Calculated properties

| Crystal | Symmetry | Method | Remark | Formation energy referenced to the P6322 phases of SiO2 and GeO2 [meV atom⁻¹] |
|---|---|---|---|---|
| SiGeO4 | P63 | GGA-PBE | doubtful: the cell and its end members may not have kept one structure | 12.78 |